DFT results

We ran r²SCAN+rVV10 on the reaction [CH3O3S]* + Hf(NMe2)4 → NMe2* + [CH3O3S]Hf(NMe2)3 (Hf(NMe2)4 = tetrakis(dimethylamido)hafnium) at a full inhibitor layer of methanesulfonic acid (bound by MeSO3H + NH2* → CH3SO3* + NH3; 3.4 per nm²) on a-Si3N4 slab terminated by NH2 (4.3 nm⁻²) and NH (4.3 nm⁻²) (1.16 nm² supercell) (remark: an unconfirmed saddle; one patch of a glass that a learned potential made; the slab has a lower form) and found that its Bader charge on the reacting Si atom in the transition state is 3.08 e, its Bader charge on the reacting O atom in the transition state is -1.50 e, its Bader charge on the reacting Hf atom in the transition state is 2.46 e and its Bader charge on the reacting N atom in the transition state is -1.21 e.
When the etch step (*O)3SiF + H2O(g) + H2O(g) → (*O)2SiF(OH) + *OH + H2O(g) (H2O breaking the Si-O back bond, with a second H2O as the proton's relay) on α-cristobalite SiO2(101) with 4.9 single silanols per nm² (1.63 nm² cell) is calculated with r²SCAN+rVV10 (remark: charges from the smooth valence density), the Bader charge on the reacting Si in the TS is 3.26 e.